Relaxed structures from a DFT study of these cases:
- HfCl4 adsorbed on a full inhibitor layer of (dimethylamino)trimethylsilane (bound by SiMe3(NMe2) → SiMe3(NMe2)*; 0.9 per nm²) on amorphous Al2O3 with 7.2 F per nm²
- the reaction F* + HfCl4 → Cl* + HfFCl3 at a full inhibitor layer of (dimethylamino)trimethylsilane (bound by SiMe3(NMe2) → SiMe3(NMe2)*; 0.9 per nm²) on amorphous Al2O3 with 7.2 F per nm²
- the reaction HfCl4 → HfCl3* + Cl* at a full inhibitor layer of (dimethylamino)trimethylsilane (bound by SiMe3(NMe2) → SiMe3(NMe2)*; 0.9 per nm²) on amorphous Al2O3 with 7.2 F per nm²
- the reaction [C5H15NSi]* + HfCl4 → [C5H15NSi]·HfCl4 at a full inhibitor layer of (dimethylamino)trimethylsilane (bound by SiMe3(NMe2) → SiMe3(NMe2)*; 0.9 per nm²) on amorphous Al2O3 with 7.2 F per nm²

They can include metastable forms and reference structures, such as a clean host or a free molecule. Learned potentials proposed many of the starting structures, and made any amorphous part.

A slab (Al36C5Cl4F8H21HfNO53Si), relaxed in r2SCAN+rVV10 with the first 52 atoms held:
130
Lattice="10.3634 0 0 -0.0736 10.699 0 0 0 32.5" pbc="T T F"
H 0.559 4.656 6
H 9.607 0.713 6.199
H 5.632 10.403 6.731
O 0.467 5.129 6.829
O 9.748 10.666 6.761
H 9.216 6.821 7.071
O 5.081 10.394 7.52
H 5.85 3.325 7.611
H 1.074 0.032 7.696
O 8.667 6.339 7.703
O 9.895 2.857 7.856
O 7.309 9.059 7.923
O 7.394 1.112 8.008
O 5.21 2.731 8.013
O 2.407 3.369 8.13
Al 9.449 4.684 8.081
Al 1.776 5.05 8.104
O 2.843 6.349 8.106
Al 8.641 10.293 8.097
O 1.708 0.529 8.281
Al 1.059 2.227 8.485
Al 5.694 1.061 8.626
O 7.882 4.029 8.639
O 9.609 8.793 8.656
Al 8.473 2.212 8.85
Al 5.698 9.097 8.78
Al 8.071 7.672 8.858
O 3.776 9.044 9.201
Al 3.864 3.176 9.336
O 0.419 4.942 9.326
O 9.387 0.712 9.424
Al 3.141 7.388 9.432
O 4.031 1.361 9.509
O 6.329 7.542 9.528
Al 2.936 10.63 9.5
O 5.972 10.427 9.972
Al 6.879 4.149 10.114
O 0.801 2.328 10.245
O 5.134 4.168 10.174
Al 10.305 8.272 10.16
O 1.593 7.613 10.329
O 9.011 7.104 10.36
O 7.605 2.534 10.503
O 2.728 4.054 10.619
Al 0.226 0.58 10.739
O 4.096 6.629 10.674
Al 0.954 4.024 10.781
O 1.936 10.629 10.955
O 7.274 5.504 11.122
Al 5.875 6.843 11.183
O 9.971 9.604 11.252
Al 4.009 4.947 11.604
Al 8.883 5.931 11.679
Al 5.911 10.099 11.69
O 10.058 4.587 11.872
Al 8.134 1.862 12.048
Al 1.996 7.248 12.044
O 9.81 1.27 12.23
O 6.348 8.367 12.216
O 7.032 0.566 12.495
O 2.472 5.628 12.522
O 5.219 5.706 12.649
O 0.327 7.463 12.664
Al 2.614 10.434 12.69
O 4.48 10.56 12.673
Al 10.097 9.146 12.908
O 2.779 8.542 12.978
O 8.043 3.245 13.132
O 2.323 1.446 13.334
O 5.27 2.481 13.391
O 8.634 5.96 13.451
O 0.911 10.206 13.588
Al 0.479 1.229 13.735
Al 9.496 4.331 13.712
F 0.376 3.022 13.915
Al 7.065 8.401 13.942
Al 5.745 0.699 13.958
O 8.853 8.565 13.984
Al 3.638 2.331 14.09
Al 6.693 3.176 14.293
Al 2.24 5.22 14.264
Al 9.935 6.947 14.328
Al 5.132 5.927 14.385
O 0.528 5.428 14.475
O 3.228 3.891 14.573
Al 2.754 8.138 14.723
O 6.644 9.947 14.659
O 3.456 6.516 14.831
O 6.467 7.034 14.875
O 9.527 1.186 15.047
F 4.285 1.014 15.087
O 6.878 1.649 15.145
O 6.126 4.631 15.086
F 1.055 7.875 15.15
Al 7.972 0.312 15.43
O 8.649 4.083 15.424
F 3.494 9.279 15.63
Al 7.545 5.616 15.692
F 8.988 6.721 15.843
Al 9.536 2.685 16.117
F 0.68 3.178 16.583
H 4.669 3.455 16.846
F 8.281 10.183 16.881
H 4.18 6.545 17.105
F 8.618 2.035 17.427
H 6.41 7.767 17.369
H 6.191 2.786 17.46
N 7.206 5.796 17.642
Cl 0.736 0.211 17.748
C 5.312 3.375 17.722
H 8.144 7.705 17.742
H 9.323 5.509 17.837
C 7.174 7.267 17.96
C 4.282 6.229 18.143
C 8.405 5.219 18.348
H 8.333 4.133 18.385
Si 5.687 5.045 18.431
H 3.355 5.712 18.41
H 4.774 2.799 18.481
H 4.354 7.127 18.758
Hf 8.986 0.312 18.882
H 6.97 7.422 19.02
Cl 6.603 0.305 19.069
H 8.448 5.595 19.37
Cl 9.273 9.063 20.121
C 6.039 4.899 20.251
Cl 9.455 2 20.423
H 6.757 4.107 20.474
H 5.099 4.624 20.736
H 6.384 5.824 20.717

A slab (Al36C5F8H21NO53Si), relaxed in r2SCAN+rVV10 with the first 52 atoms held:
125
Lattice="10.3634 0 0 -0.0736 10.699 0 0 0 27.5" pbc="T T F"
H 0.559 4.656 6
H 9.607 0.713 6.199
H 5.632 10.403 6.731
O 0.467 5.129 6.829
O 9.748 10.666 6.761
H 9.216 6.821 7.071
O 5.081 10.394 7.52
H 5.85 3.325 7.611
H 1.074 0.032 7.696
O 8.667 6.339 7.703
O 9.895 2.857 7.856
O 7.309 9.059 7.923
O 7.394 1.112 8.008
O 5.21 2.731 8.013
O 2.407 3.369 8.13
Al 9.449 4.684 8.081
Al 1.776 5.05 8.104
O 2.843 6.349 8.106
Al 8.641 10.293 8.097
O 1.708 0.529 8.281
Al 1.059 2.227 8.485
Al 5.694 1.061 8.626
O 7.882 4.029 8.639
O 9.609 8.793 8.656
Al 8.473 2.212 8.85
Al 5.698 9.097 8.78
Al 8.071 7.672 8.858
O 3.776 9.044 9.201
Al 3.864 3.176 9.336
O 0.419 4.942 9.326
O 9.387 0.712 9.424
Al 3.141 7.388 9.432
O 4.031 1.361 9.509
O 6.329 7.542 9.528
Al 2.936 10.63 9.5
O 5.972 10.427 9.972
Al 6.879 4.149 10.114
O 0.801 2.328 10.245
O 5.134 4.168 10.174
Al 10.305 8.272 10.16
O 1.593 7.613 10.329
O 9.011 7.104 10.36
O 7.605 2.534 10.503
O 2.728 4.054 10.619
Al 0.226 0.58 10.739
O 4.096 6.629 10.674
Al 0.954 4.024 10.781
O 1.936 10.629 10.955
O 7.274 5.504 11.122
Al 5.875 6.843 11.183
O 9.971 9.604 11.252
Al 4.009 4.947 11.604
Al 8.882 5.931 11.689
Al 5.892 10.097 11.688
O 10.065 4.587 11.883
Al 1.998 7.242 12.043
Al 8.126 1.857 12.05
O 9.803 1.271 12.23
O 6.334 8.374 12.223
O 7.003 0.579 12.476
O 2.483 5.622 12.532
O 5.22 5.709 12.647
O 0.328 7.453 12.659
Al 2.599 10.44 12.685
O 4.458 10.568 12.662
Al 10.085 9.142 12.906
O 2.779 8.539 12.98
O 8.032 3.248 13.128
O 2.288 1.446 13.326
O 5.216 2.514 13.348
O 8.627 5.937 13.471
O 0.904 10.193 13.593
Al 9.502 4.316 13.722
Al 0.44 1.212 13.751
Al 5.743 0.707 13.939
F 0.362 3.008 13.97
Al 7.06 8.459 13.965
O 8.844 8.532 13.956
Al 3.603 2.333 14.073
Al 6.643 3.19 14.242
Al 2.245 5.215 14.27
Al 9.933 6.946 14.319
Al 5.15 5.965 14.374
O 0.535 5.429 14.481
O 3.167 3.857 14.646
Al 2.749 8.134 14.717
O 6.606 9.989 14.668
O 3.467 6.516 14.832
O 6.478 7.06 14.879
F 4.258 1.018 15.066
O 9.508 1.155 15.062
O 6.823 1.679 15.104
O 6.126 4.651 15.067
F 1.055 7.87 15.153
O 8.665 4.101 15.423
Al 7.913 0.368 15.62
Al 7.575 5.629 15.623
F 3.433 9.257 15.694
F 9.01 6.726 15.846
Al 9.417 2.637 16.13
F 0.514 3 16.827
H 4.66 3.459 16.834
F 8.192 9.956 16.813
H 4.316 6.709 17.045
F 8.329 1.889 17.208
H 6.58 7.799 17.38
H 6.182 2.805 17.456
N 7.251 5.779 17.614
C 5.304 3.4 17.712
H 9.344 5.374 17.786
H 8.286 7.642 17.776
C 7.298 7.239 17.975
C 4.342 6.316 18.061
H 3.384 5.817 18.236
H 8.287 4.03 18.272
C 8.413 5.113 18.289
Si 5.705 5.087 18.365
H 4.757 2.858 18.49
H 4.408 7.169 18.738
H 7.074 7.372 19.036
H 8.474 5.439 19.328
C 6 4.963 20.206
H 6.67 4.142 20.465
H 5.033 4.75 20.671
H 6.381 5.877 20.664

A slab (Al36C5F8H21NO53Si), relaxed in r2SCAN+rVV10 with the first 52 atoms held:
125
Lattice="10.3634 0 0 -0.0736 10.699 0 0 0 27.5" pbc="T T F"
H 0.559 4.656 6
H 9.607 0.713 6.199
H 5.632 10.403 6.731
O 0.467 5.129 6.829
O 9.748 10.666 6.761
H 9.216 6.821 7.071
O 5.081 10.394 7.52
H 5.85 3.325 7.611
H 1.074 0.032 7.696
O 8.667 6.339 7.703
O 9.895 2.857 7.856
O 7.309 9.059 7.923
O 7.394 1.112 8.008
O 5.21 2.731 8.013
O 2.407 3.369 8.13
Al 9.449 4.684 8.081
Al 1.776 5.05 8.104
O 2.843 6.349 8.106
Al 8.641 10.293 8.097
O 1.708 0.529 8.281
Al 1.059 2.227 8.485
Al 5.694 1.061 8.626
O 7.882 4.029 8.639
O 9.609 8.793 8.656
Al 8.473 2.212 8.85
Al 5.698 9.097 8.78
Al 8.071 7.672 8.858
O 3.776 9.044 9.201
Al 3.864 3.176 9.336
O 0.419 4.942 9.326
O 9.387 0.712 9.424
Al 3.141 7.388 9.432
O 4.031 1.361 9.509
O 6.329 7.542 9.528
Al 2.936 10.63 9.5
O 5.972 10.427 9.972
Al 6.879 4.149 10.114
O 0.801 2.328 10.245
O 5.134 4.168 10.174
Al 10.305 8.272 10.16
O 1.593 7.613 10.329
O 9.011 7.104 10.36
O 7.605 2.534 10.503
O 2.728 4.054 10.619
Al 0.226 0.58 10.739
O 4.096 6.629 10.674
Al 0.954 4.024 10.781
O 1.936 10.629 10.955
O 7.274 5.504 11.122
Al 5.875 6.843 11.183
O 9.971 9.604 11.252
Al 4.009 4.947 11.604
Al 8.882 5.931 11.689
Al 5.892 10.096 11.689
O 10.063 4.584 11.883
Al 1.994 7.245 12.042
Al 8.124 1.856 12.051
O 9.802 1.274 12.226
O 6.329 8.373 12.229
O 7.001 0.579 12.478
O 2.475 5.622 12.522
O 5.219 5.703 12.652
O 0.323 7.452 12.658
Al 2.597 10.441 12.684
O 4.457 10.568 12.664
Al 10.08 9.141 12.907
O 2.773 8.543 12.976
O 8.027 3.249 13.128
O 2.286 1.449 13.325
O 5.207 2.517 13.339
O 8.623 5.934 13.469
O 0.902 10.193 13.589
Al 0.44 1.21 13.744
Al 9.498 4.317 13.723
Al 5.74 0.704 13.941
F 0.357 3.008 13.983
Al 7.054 8.458 13.977
O 8.839 8.529 13.955
Al 3.598 2.34 14.071
Al 6.632 3.191 14.232
Al 2.238 5.223 14.259
Al 9.925 6.946 14.319
Al 5.141 5.961 14.382
O 0.529 5.431 14.481
O 3.162 3.866 14.642
Al 2.739 8.14 14.713
O 6.601 9.991 14.677
O 3.456 6.526 14.813
O 6.476 7.05 14.884
O 9.509 1.147 15.045
F 4.254 1.027 15.067
O 6.814 1.685 15.103
O 6.111 4.637 15.086
F 1.045 7.873 15.151
O 8.664 4.095 15.427
Al 7.913 0.38 15.64
Al 7.566 5.615 15.633
F 3.419 9.261 15.696
F 8.998 6.721 15.847
Al 9.425 2.626 16.11
F 0.503 2.987 16.845
F 8.202 9.925 16.794
H 3.876 5.069 16.852
H 5.98 2.79 17.137
F 8.344 1.822 17.167
H 4.265 6.705 17.434
H 6.351 7.687 17.431
N 7.249 5.753 17.626
H 8.094 7.722 17.636
C 4.214 5.651 17.71
H 9.37 5.522 17.792
C 7.184 7.221 17.954
C 5.813 3.103 18.167
H 8.428 4.105 18.298
C 8.466 5.194 18.302
Si 5.78 4.938 18.405
H 4.821 2.74 18.457
H 3.439 5.558 18.477
H 6.548 2.594 18.791
H 7.067 7.359 19.03
H 8.507 5.539 19.337
C 5.848 5.303 20.239
H 5.655 6.347 20.488
H 5.051 4.712 20.7
H 6.781 4.998 20.715

A slab (Al36C5Cl4F8H21HfNO53Si), relaxed in r2SCAN+rVV10 with the first 52 atoms held:
130
Lattice="10.3634 0 0 -0.0736 10.699 0 0 0 32.5" pbc="T T F"
H 0.559 4.656 6
H 9.607 0.713 6.199
H 5.632 10.403 6.731
O 0.467 5.129 6.829
O 9.748 10.666 6.761
H 9.216 6.821 7.071
O 5.081 10.394 7.52
H 5.85 3.325 7.611
H 1.074 0.032 7.696
O 8.667 6.339 7.703
O 9.895 2.857 7.856
O 7.309 9.059 7.923
O 7.394 1.112 8.008
O 5.21 2.731 8.013
O 2.407 3.369 8.13
Al 9.449 4.684 8.081
Al 1.776 5.05 8.104
O 2.843 6.349 8.106
Al 8.641 10.293 8.097
O 1.708 0.529 8.281
Al 1.059 2.227 8.485
Al 5.694 1.061 8.626
O 7.882 4.029 8.639
O 9.609 8.793 8.656
Al 8.473 2.212 8.85
Al 5.698 9.097 8.78
Al 8.071 7.672 8.858
O 3.776 9.044 9.201
Al 3.864 3.176 9.336
O 0.419 4.942 9.326
O 9.387 0.712 9.424
Al 3.141 7.388 9.432
O 4.031 1.361 9.509
O 6.329 7.542 9.528
Al 2.936 10.63 9.5
O 5.972 10.427 9.972
Al 6.879 4.149 10.114
O 0.801 2.328 10.245
O 5.134 4.168 10.174
Al 10.305 8.272 10.16
O 1.593 7.613 10.329
O 9.011 7.104 10.36
O 7.605 2.534 10.503
O 2.728 4.054 10.619
Al 0.226 0.58 10.739
O 4.096 6.629 10.674
Al 0.954 4.024 10.781
O 1.936 10.629 10.955
O 7.274 5.504 11.122
Al 5.875 6.843 11.183
O 9.971 9.604 11.252
Al 4.009 4.947 11.604
Al 8.883 5.929 11.68
Al 5.914 10.093 11.688
O 10.059 4.584 11.873
Al 8.137 1.858 12.046
Al 1.992 7.257 12.042
O 9.814 1.268 12.236
O 6.35 8.363 12.215
O 7.043 0.554 12.491
O 2.468 5.64 12.51
O 5.221 5.704 12.646
O 0.325 7.467 12.664
Al 2.614 10.434 12.689
O 4.482 10.558 12.67
Al 10.092 9.149 12.909
O 2.777 8.547 12.978
O 8.055 3.239 13.136
O 2.325 1.447 13.333
O 5.287 2.466 13.363
O 8.636 5.954 13.455
O 0.909 10.206 13.592
Al 0.481 1.229 13.742
Al 9.504 4.327 13.716
F 0.386 3.021 13.92
Al 7.06 8.392 13.944
Al 5.751 0.69 13.951
O 8.849 8.562 13.985
Al 3.654 2.335 14.059
Al 2.248 5.231 14.248
Al 6.693 3.165 14.277
Al 9.936 6.946 14.327
Al 5.127 5.904 14.384
O 3.294 3.926 14.487
O 0.536 5.43 14.465
Al 2.754 8.141 14.722
O 6.639 9.94 14.656
O 3.456 6.522 14.831
O 6.462 7.02 14.873
F 4.29 1.029 15.077
O 9.543 1.183 15.076
O 6.884 1.64 15.13
O 6.14 4.616 15.081
F 1.055 7.877 15.15
Al 7.973 0.303 15.433
O 8.678 4.082 15.436
F 3.472 9.295 15.632
Al 7.55 5.611 15.691
F 8.992 6.718 15.844
Al 9.52 2.672 16.158
H 4.632 3.466 16.847
Cl 1.054 3.22 16.919
F 8.27 10.15 16.867
H 4.169 6.562 17.096
F 8.5 2.041 17.403
H 6.162 2.797 17.438
H 6.39 7.769 17.353
N 7.193 5.801 17.638
C 5.287 3.384 17.716
H 8.123 7.715 17.729
F 0.145 0.412 17.857
H 9.309 5.529 17.856
C 7.154 7.274 17.947
C 4.266 6.241 18.133
H 8.324 4.147 18.397
Si 5.669 5.054 18.424
C 8.387 5.233 18.358
H 3.337 5.725 18.395
H 4.76 2.806 18.48
H 4.339 7.136 18.752
Hf 8.889 0.327 18.882
Cl 6.493 0.207 19.003
H 6.948 7.434 19.006
H 8.417 5.611 19.379
Cl 9.353 9.061 20.036
C 6.013 4.912 20.245
Cl 9.296 2.019 20.446
H 6.724 4.116 20.475
H 5.068 4.648 20.728
H 6.363 5.836 20.708

A slab (Al36C5ClF7H21NO53Si), relaxed in r2SCAN+rVV10 with the first 52 atoms held:
125
Lattice="10.3634 0 0 -0.0736 10.699 0 0 0 32.5" pbc="T T F"
H 0.559 4.656 6
H 9.607 0.713 6.199
H 5.632 10.403 6.731
O 0.467 5.129 6.829
O 9.748 10.666 6.761
H 9.216 6.821 7.071
O 5.081 10.394 7.52
H 5.85 3.325 7.611
H 1.074 0.032 7.696
O 8.667 6.339 7.703
O 9.895 2.857 7.856
O 7.309 9.059 7.923
O 7.394 1.112 8.008
O 5.21 2.731 8.013
O 2.407 3.369 8.13
Al 9.449 4.684 8.081
Al 1.776 5.05 8.104
O 2.843 6.349 8.106
Al 8.641 10.293 8.097
O 1.708 0.529 8.281
Al 1.059 2.227 8.485
Al 5.694 1.061 8.626
O 7.882 4.029 8.639
O 9.609 8.793 8.656
Al 8.473 2.212 8.85
Al 5.698 9.097 8.78
Al 8.071 7.672 8.858
O 3.776 9.044 9.201
Al 3.864 3.176 9.336
O 0.419 4.942 9.326
O 9.387 0.712 9.424
Al 3.141 7.388 9.432
O 4.031 1.361 9.509
O 6.329 7.542 9.528
Al 2.936 10.63 9.5
O 5.972 10.427 9.972
Al 6.879 4.149 10.114
O 0.801 2.328 10.245
O 5.134 4.168 10.174
Al 10.305 8.272 10.16
O 1.593 7.613 10.329
O 9.011 7.104 10.36
O 7.605 2.534 10.503
O 2.728 4.054 10.619
Al 0.226 0.58 10.739
O 4.096 6.629 10.674
Al 0.954 4.024 10.781
O 1.936 10.629 10.955
O 7.274 5.504 11.122
Al 5.875 6.843 11.183
O 9.971 9.604 11.252
Al 4.009 4.947 11.604
Al 8.882 5.932 11.69
Al 5.895 10.093 11.688
O 10.063 4.586 11.882
Al 8.127 1.854 12.05
Al 1.992 7.249 12.041
O 9.804 1.273 12.227
O 6.333 8.37 12.227
O 7.01 0.57 12.478
O 2.473 5.629 12.516
O 5.22 5.7 12.651
O 0.321 7.453 12.658
Al 2.599 10.439 12.683
O 4.46 10.564 12.664
Al 10.078 9.142 12.908
O 2.772 8.546 12.976
O 8.036 3.245 13.132
O 2.292 1.447 13.326
O 5.22 2.502 13.331
O 8.624 5.93 13.474
O 0.901 10.194 13.59
Al 0.445 1.212 13.744
Al 9.505 4.314 13.721
Al 5.743 0.698 13.939
F 0.372 3.011 13.96
Al 7.053 8.451 13.977
O 8.838 8.526 13.956
Al 3.609 2.338 14.061
Al 6.635 3.182 14.227
Al 2.244 5.23 14.251
Al 9.926 6.946 14.321
Al 5.138 5.947 14.383
O 0.535 5.431 14.477
O 3.206 3.888 14.596
Al 2.741 8.144 14.713
O 6.602 9.986 14.678
O 3.458 6.53 14.811
O 6.474 7.041 14.881
O 9.514 1.158 15.05
F 4.26 1.033 15.068
O 6.819 1.679 15.101
O 6.123 4.629 15.082
F 1.046 7.874 15.151
O 8.685 4.092 15.44
Al 7.915 0.375 15.635
Al 7.57 5.613 15.633
F 3.42 9.268 15.692
F 9 6.719 15.85
Al 9.428 2.621 16.131
H 3.854 5.081 16.847
F 8.218 9.923 16.785
H 5.957 2.795 17.119
Cl 0.906 3.017 17.114
F 8.335 1.821 17.172
H 4.24 6.712 17.443
H 6.334 7.69 17.397
N 7.23 5.76 17.624
H 8.072 7.728 17.64
C 4.192 5.656 17.71
H 9.35 5.54 17.814
C 7.155 7.229 17.94
C 5.788 3.105 18.149
H 8.411 4.123 18.32
C 8.442 5.212 18.317
H 4.795 2.744 18.435
Si 5.76 4.939 18.397
H 3.418 5.553 18.476
H 6.519 2.591 18.773
H 7.014 7.373 19.013
H 8.471 5.565 19.349
C 5.829 5.289 20.234
H 5.669 6.336 20.492
H 5.012 4.721 20.686
H 6.749 4.95 20.711

A slab (Al36C5F8H21NO53Si), relaxed in r2SCAN+rVV10 with the first 52 atoms held:
125
Lattice="10.3634 0 0 -0.0736 10.699 0 0 0 27.5" pbc="T T F"
H 0.559 4.656 6
H 9.607 0.713 6.199
H 5.632 10.403 6.731
O 0.467 5.129 6.829
O 9.748 10.666 6.761
H 9.216 6.821 7.071
O 5.081 10.394 7.52
H 5.85 3.325 7.611
H 1.074 0.032 7.696
O 8.667 6.339 7.703
O 9.895 2.857 7.856
O 7.309 9.059 7.923
O 7.394 1.112 8.008
O 5.21 2.731 8.013
O 2.407 3.369 8.13
Al 9.449 4.684 8.081
Al 1.776 5.05 8.104
O 2.843 6.349 8.106
Al 8.641 10.293 8.097
O 1.708 0.529 8.281
Al 1.059 2.227 8.485
Al 5.694 1.061 8.626
O 7.882 4.029 8.639
O 9.609 8.793 8.656
Al 8.473 2.212 8.85
Al 5.698 9.097 8.78
Al 8.071 7.672 8.858
O 3.776 9.044 9.201
Al 3.864 3.176 9.336
O 0.419 4.942 9.326
O 9.387 0.712 9.424
Al 3.141 7.388 9.432
O 4.031 1.361 9.509
O 6.329 7.542 9.528
Al 2.936 10.63 9.5
O 5.972 10.427 9.972
Al 6.879 4.149 10.114
O 0.801 2.328 10.245
O 5.134 4.168 10.174
Al 10.305 8.272 10.16
O 1.593 7.613 10.329
O 9.011 7.104 10.36
O 7.605 2.534 10.503
O 2.728 4.054 10.619
Al 0.226 0.58 10.739
O 4.096 6.629 10.674
Al 0.954 4.024 10.781
O 1.936 10.629 10.955
O 7.274 5.504 11.122
Al 5.875 6.843 11.183
O 9.971 9.604 11.252
Al 4.009 4.947 11.604
Al 8.882 5.932 11.688
Al 5.893 10.097 11.689
O 10.063 4.585 11.882
Al 1.994 7.245 12.041
Al 8.125 1.856 12.051
O 9.803 1.273 12.227
O 6.332 8.372 12.226
O 7.003 0.578 12.479
O 2.475 5.622 12.522
O 5.22 5.702 12.652
O 0.324 7.452 12.658
Al 2.598 10.441 12.685
O 4.458 10.567 12.666
Al 10.081 9.142 12.907
O 2.773 8.543 12.975
O 8.03 3.247 13.13
O 2.289 1.448 13.328
O 5.214 2.513 13.346
O 8.624 5.935 13.469
O 0.903 10.194 13.59
Al 0.442 1.212 13.745
Al 9.499 4.317 13.722
Al 5.742 0.704 13.943
F 0.362 3.01 13.97
Al 7.055 8.453 13.973
O 8.84 8.53 13.956
Al 3.602 2.338 14.074
Al 6.639 3.188 14.239
Al 2.239 5.222 14.258
Al 9.926 6.946 14.319
Al 5.141 5.956 14.383
O 0.531 5.43 14.48
O 3.171 3.869 14.638
Al 2.741 8.139 14.712
O 6.605 9.988 14.673
O 3.457 6.525 14.815
O 6.476 7.048 14.883
O 9.51 1.151 15.048
F 4.259 1.025 15.071
O 6.82 1.68 15.109
O 6.113 4.635 15.089
F 1.046 7.873 15.151
O 8.666 4.098 15.428
Al 7.918 0.371 15.625
Al 7.567 5.616 15.635
F 3.42 9.264 15.691
F 9 6.722 15.846
Al 9.429 2.631 16.117
F 0.525 2.997 16.815
F 8.204 9.938 16.799
H 3.874 5.079 16.853
F 8.361 1.851 17.193
H 5.923 2.816 17.158
H 4.25 6.717 17.435
H 6.357 7.704 17.429
N 7.247 5.767 17.629
H 8.1 7.732 17.633
C 4.206 5.663 17.713
H 9.367 5.55 17.808
C 7.188 7.236 17.952
C 5.807 3.128 18.195
H 8.433 4.116 18.283
C 8.462 5.205 18.307
Si 5.774 4.964 18.416
H 4.832 2.763 18.534
H 3.43 5.564 18.477
H 6.574 2.623 18.781
H 7.073 7.377 19.028
H 8.493 5.533 19.347
C 5.832 5.361 20.244
H 5.621 6.407 20.469
H 5.04 4.768 20.712
H 6.765 5.083 20.733

A slab (Al36C5Cl4F8H21HfNO53Si), relaxed in r2SCAN+rVV10 with the first 52 atoms held:
130
Lattice="10.3634 0 0 -0.0736 10.699 0 0 0 32.5" pbc="T T F"
H 0.559 4.656 6
H 9.607 0.713 6.199
H 5.632 10.403 6.731
O 0.467 5.129 6.829
O 9.748 10.666 6.761
H 9.216 6.821 7.071
O 5.081 10.394 7.52
H 5.85 3.325 7.611
H 1.074 0.032 7.696
O 8.667 6.339 7.703
O 9.895 2.857 7.856
O 7.309 9.059 7.923
O 7.394 1.112 8.008
O 5.21 2.731 8.013
O 2.407 3.369 8.13
Al 9.449 4.684 8.081
Al 1.776 5.05 8.104
O 2.843 6.349 8.106
Al 8.641 10.293 8.097
O 1.708 0.529 8.281
Al 1.059 2.227 8.485
Al 5.694 1.061 8.626
O 7.882 4.029 8.639
O 9.609 8.793 8.656
Al 8.473 2.212 8.85
Al 5.698 9.097 8.78
Al 8.071 7.672 8.858
O 3.776 9.044 9.201
Al 3.864 3.176 9.336
O 0.419 4.942 9.326
O 9.387 0.712 9.424
Al 3.141 7.388 9.432
O 4.031 1.361 9.509
O 6.329 7.542 9.528
Al 2.936 10.63 9.5
O 5.972 10.427 9.972
Al 6.879 4.149 10.114
O 0.801 2.328 10.245
O 5.134 4.168 10.174
Al 10.305 8.272 10.16
O 1.593 7.613 10.329
O 9.011 7.104 10.36
O 7.605 2.534 10.503
O 2.728 4.054 10.619
Al 0.226 0.58 10.739
O 4.096 6.629 10.674
Al 0.954 4.024 10.781
O 1.936 10.629 10.955
O 7.274 5.504 11.122
Al 5.875 6.843 11.183
O 9.971 9.604 11.252
Al 4.009 4.947 11.604
Al 8.883 5.929 11.681
Al 5.914 10.093 11.688
O 10.059 4.584 11.873
Al 8.137 1.858 12.046
Al 1.992 7.257 12.042
O 9.814 1.268 12.236
O 6.349 8.363 12.215
O 7.043 0.554 12.491
O 2.468 5.64 12.51
O 5.221 5.704 12.646
O 0.324 7.466 12.664
Al 2.614 10.434 12.689
O 4.483 10.557 12.67
Al 10.092 9.149 12.909
O 2.777 8.547 12.978
O 8.056 3.238 13.136
O 2.326 1.447 13.333
O 5.287 2.466 13.363
O 8.636 5.954 13.455
O 0.909 10.206 13.592
Al 0.481 1.229 13.742
Al 9.504 4.326 13.717
F 0.387 3.021 13.92
Al 7.06 8.392 13.944
Al 5.751 0.69 13.952
O 8.849 8.562 13.985
Al 3.655 2.335 14.058
Al 2.248 5.231 14.248
Al 6.694 3.164 14.277
Al 9.936 6.946 14.327
Al 5.127 5.903 14.384
O 3.294 3.926 14.487
O 0.536 5.43 14.465
Al 2.754 8.141 14.722
O 6.639 9.94 14.657
O 3.456 6.521 14.831
O 6.462 7.02 14.873
F 4.29 1.029 15.078
O 9.543 1.184 15.075
O 6.885 1.64 15.13
O 6.14 4.616 15.081
F 1.054 7.876 15.151
Al 7.973 0.303 15.433
O 8.677 4.081 15.436
F 3.471 9.295 15.633
Al 7.549 5.611 15.691
F 8.992 6.718 15.844
Al 9.52 2.672 16.159
H 4.634 3.461 16.846
Cl 1.054 3.222 16.921
F 8.272 10.15 16.866
H 4.169 6.562 17.094
F 8.501 2.041 17.404
H 6.163 2.793 17.439
H 6.384 7.767 17.353
N 7.191 5.8 17.637
C 5.288 3.381 17.715
H 8.118 7.716 17.727
F 0.147 0.414 17.856
H 9.307 5.531 17.857
C 7.15 7.273 17.946
C 4.263 6.236 18.131
H 8.323 4.148 18.397
Si 5.667 5.051 18.422
C 8.386 5.234 18.358
H 3.334 5.719 18.387
H 4.76 2.803 18.479
H 4.332 7.13 18.753
Hf 8.891 0.325 18.882
Cl 6.496 0.203 19.004
H 6.945 7.433 19.006
H 8.414 5.613 19.379
Cl 9.358 9.058 20.031
C 6.011 4.911 20.244
Cl 9.297 2.016 20.448
H 6.722 4.115 20.474
H 5.065 4.647 20.727
H 6.36 5.836 20.706
